one Au atom on free-standing pristine monolayer 1H-MoS2, at 2% biaxial tension, at the transition state for passing through; r2SCAN+rVV10; distance from the sheet's mid-plane 0.00 Å; Bader charge of Au -0.10 e; Hirshfeld moment of Au 0.06 μB; net spin moment 1 μB; shortest Au-S distance 2.38 Å; shortest Au-Mo distance 2.50 Å
Cd adatom on free-standing graphene with a tetravacancy (one C and its three nearest neighbours removed), at the highest point of the minimum-energy path through the sheet; r2SCAN+rVV10 (remark: the saddle is unconfirmed); distance from the sheet's mid-plane 0.84 Å; Bader charge of Cd 0.99 e; Hirshfeld moment of Cd 0.09 μB; net spin moment 0 μB; shortest Cd-C distance 2.21 Å; deformation energy of the sheet 1.91 eV
individual Ne atom on a defect-free, free-standing trigonal prismatic (1H) MoS2 monolayer, at the equilibrium physisorption geometry; r2SCAN+rVV10; distance from the sheet's mid-plane 4.49 Å; Bader charge of Ne -0.01 e; shortest distance from the guest Ne to the sheet's S 3.45 Å; largest displacement of an atom of the sheet 0.00 Å; net spin moment 0.00 μB
lone Li atom on a substrate-free pristine 1H-MoS2 single layer, at its final position after adsorption; r2SCAN+rVV10 (remark: this method missed its lab check); distance from the sheet's mid-plane 3.04 Å
single copper atom on free-standing graphene with a V6 hexavacancy (one ring), at its final position after adsorption; r2SCAN+rVV10 (remark: this method missed its lab check); distance from the sheet's mid-plane 0.00 Å
one Mo atom on free-standing pristine monolayer GaS, at the transition state for passing through; r2SCAN+rVV10 (remark: the top is a crossing of two electronic states; the highest hop lies on one face, not in the crossing); distance from the sheet's mid-plane 3.83 Å; Bader charge of Mo 0.64 e; shortest Mo-Ga distance 2.62 Å; shortest Mo-S distance 2.64 Å; deformation energy of the sheet 0.16 eV
individual Cr atom on a free-standing 1H-MoS2 membrane with a single-atom Mo vacancy, at its final position after adsorption; r2SCAN+rVV10 (remark: this method missed its lab check); distance from the sheet's mid-plane 0.00 Å
isolated Rh atom on suspended single-layer h-BN containing a V_B, strained 6% biaxially in tension, at its final position after adsorption; r2SCAN+rVV10 (remark: this method missed its lab check); distance from the sheet's mid-plane 0.79 Å
single Ti atom on free-standing graphene with an O-doped divacancy (4 rim C atoms replaced by O), at its final position after adsorption; r2SCAN+rVV10 (remark: this method missed its lab check); distance from the sheet's mid-plane 0.84 Å
lone Cu atom on a substrate-free pristine 1H-TaS2 single layer, at the highest point of the minimum-energy path through the sheet; rev-vdW-DF2; distance from the sheet's mid-plane 0.32 Å; Bader charge of Cu 0.24 e; Hirshfeld moment of Cu 0.00 μB; net spin moment 0 μB; shortest Cu-S distance 2.21 Å; shortest Cu-Ta distance 2.51 Å
free-standing monolayer h-BN with a four-atom hole (one N and its three neighbours) whose 6 rim atoms are O-substituted, plus one adsorbed Sn atom, at its final position after adsorption; r2SCAN+rVV10 (remark: this method missed its lab check); distance from the sheet's mid-plane 2.45 Å
lone Y atom on a substrate-free pristine 1H-MoTe2 single layer, at the highest point of the minimum-energy path through the sheet; r2SCAN+rVV10; distance from the sheet's mid-plane 2.73 Å; Bader charge of Y 1.63 e; Hirshfeld moment of Y 0.09 μB; net spin moment 1 μB; shortest Y-Te distance 2.79 Å; shortest Y-Mo distance 3.20 Å
single Na atom on freestanding monolayer h-BN with one B vacancy, at its final position after adsorption; r2SCAN+rVV10 (remark: this method missed its lab check); distance from the sheet's mid-plane 1.91 Å
single Y adatom on a free-standing pristine 1T-SnS2 monolayer, at the highest point of the minimum-energy path through the sheet; r2SCAN+rVV10 (remark: a lower path may be missing); distance from the sheet's mid-plane 1.22 Å; Bader charge of Y 1.95 e; shortest Y-S distance 2.57 Å; shortest Y-Sn distance 3.35 Å; deformation energy of the sheet 6.55 eV
one Ar atom on free-standing pristine monolayer 1H-WS2, in its physisorption well; r2SCAN+rVV10; distance from the sheet's mid-plane 4.82 Å; Bader charge of Ar -0.01 e; shortest distance from the guest Ar to the sheet's S 3.72 Å; largest displacement of an atom of the sheet 0.00 Å; net spin moment 0.00 μB
lone Re atom on a substrate-free pristine 1H-TaS2 single layer, at the highest point of the minimum-energy path through the sheet; rev-vdW-DF2; distance from the sheet's mid-plane 0.26 Å; Bader charge of Re 0.35 e; Hirshfeld moment of Re 0.00 μB; net spin moment 0 μB; shortest Re-S distance 2.31 Å; shortest Re-Ta distance 2.47 Å
one Mo atom on free-standing pristine monolayer 1H-MoSe2, at the transition state for passing through; r2SCAN+rVV10; distance from the sheet's mid-plane 2.29 Å; Bader charge of Mo 0.72 e; Hirshfeld moment of Mo 1.46 μB; net spin moment 2 μB; shortest Mo-Se distance 2.38 Å; shortest Mo-Mo distance 2.44 Å
one Cu atom on free-standing pristine monolayer 1H-MoS2, at 4% biaxial tension, at the transition state for passing through; r2SCAN+rVV10; distance from the sheet's mid-plane 0.00 Å; Bader charge of Cu 0.33 e; Hirshfeld moment of Cu 0.10 μB; net spin moment 1 μB; shortest Cu-Mo distance 2.29 Å; shortest Cu-S distance 2.41 Å
one F atom on free-standing pristine monolayer h-BN, where it lands; r2SCAN+rVV10; distance from the sheet's mid-plane 1.79 Å; Bader charge of F -0.84 e; magnetic moment in the PAW sphere of F 0.03 μB; shortest distance from the guest F to the sheet's B 1.44 Å; largest displacement of an atom of the sheet 0.69 Å; net spin moment 1 μB
one Ti adatom on free-standing monolayer 1H-MoS2 with two S vacancies, one per face at the closest possible separation, under 6% biaxial tensile strain, at the highest point of the minimum-energy path through the sheet; r2SCAN+rVV10 (remark: the saddle is unconfirmed); distance from the sheet's mid-plane 0.00 Å; Bader charge of Ti 0.95 e; Hirshfeld moment of Ti 0.01 μB; net spin moment 2 μB; shortest Ti-Mo distance 2.27 Å; shortest Ti-S distance 2.83 Å
single V atom adsorbed on unsupported monolayer h-BN with an O-substituted B vacancy (3 rim sites occupied by O), at its final position after adsorption; r2SCAN+rVV10 (remark: this method missed its lab check); distance from the sheet's mid-plane 1.73 Å
single Bi adatom on a free-standing pristine GaS monolayer, at its final position after adsorption; r2SCAN+rVV10 (remark: this method missed its lab check); distance from the sheet's mid-plane 5.49 Å
single Li adatom on freestanding single-layer h-BN with an N-centred tetravacancy (central N and its three neighbours removed), at its final position after adsorption; r2SCAN+rVV10 (remark: this method missed its lab check); distance from the sheet's mid-plane 0.31 Å
isolated Ir atom on substrate-free 1H-MoSe2 single layer with two side-by-side through-thickness Se divacancies, at its final position after adsorption; r2SCAN+rVV10 (remark: this method missed its lab check); distance from the sheet's mid-plane 1.25 Å
one Fe atom on free-standing graphene with a divacancy whose 4 rim atoms are replaced by O, at the transition state for passing through; r2SCAN+rVV10 (remark: a lower path may be missing); distance from the sheet's mid-plane 0.31 Å; Bader charge of Fe 1.20 e; Hirshfeld moment of Fe 2.41 μB; net spin moment 2 μB; shortest Fe-O distance 1.76 Å; shortest Fe-C distance 1.88 Å
single In adatom on a free-standing pristine 1T-SnS2 monolayer, at its final position after adsorption; r2SCAN+rVV10 (remark: this method missed its lab check); distance from the sheet's mid-plane 3.51 Å
single Ir atom on freestanding 1H-WS2 monolayer with an S divacancy formed by removing the top and bottom S atoms of one column, at the highest point of the minimum-energy path through the sheet; r2SCAN+rVV10; distance from the sheet's mid-plane 0.03 Å; Bader charge of Ir -0.83 e; Hirshfeld moment of Ir 0.07 μB; net spin moment 1 μB; shortest Ir-W distance 2.28 Å; deformation energy of the sheet 5.27 eV
Pt adatom on freestanding h-BN monolayer with a one-ring, six-atom pore, 6 rim atoms each bonded to one H, at the highest point of the minimum-energy path through the sheet; r2SCAN+rVV10 (remark: the highest hop lies on one face, not in the crossing); distance from the sheet's mid-plane 1.68 Å; Bader charge of Pt -0.07 e; Hirshfeld moment of Pt 0.03 μB; net spin moment 0 μB; shortest Pt-N distance 2.23 Å; shortest Pt-B distance 2.31 Å
one Ca adatom on Stone-Wales-defective free-standing graphene, at the highest point of the minimum-energy path through the sheet; r2SCAN+rVV10; distance from the sheet's mid-plane 0.26 Å; Bader charge of Ca 1.39 e; Hirshfeld moment of Ca 0.06 μB; net spin moment 0 μB; shortest Ca-C distance 2.13 Å; deformation energy of the sheet 9.25 eV
single Ga atom on freestanding 1H-NbS2 monolayer with an S divacancy formed by removing the top and bottom S atoms of one column, at its final position after adsorption; rev-vdW-DF2 (remark: the same calculation in r2SCAN+rVV10 missed its lab check); distance from the sheet's mid-plane 2.09 Å
single Bi atom on freestanding 1H-WSe2 monolayer with an Se divacancy formed by removing the top and bottom Se atoms of one column, at the highest point of the minimum-energy path through the sheet; r2SCAN+rVV10; distance from the sheet's mid-plane 1.64 Å; Bader charge of Bi -0.07 e; Hirshfeld moment of Bi 0.07 μB; net spin moment 1 μB; shortest Bi-W distance 2.74 Å; deformation energy of the sheet 5.08 eV
one Ir atom on suspended single-layer 1T-PtS2 with a closest-spaced pair of V_S, one per face, at its final position after adsorption; r2SCAN+rVV10 (remark: this method missed its lab check); distance from the sheet's mid-plane 1.44 Å